Computed values

Formula & Symmetry & Theory & Computed E$_{g}$ sampled on the k-grid (possibly larger than the full-zone gap, set to 0 when less than 0.1 eV) [eV] \\
\hline
SbCrNbO6 & P321 & r²SCAN & 0.00 \\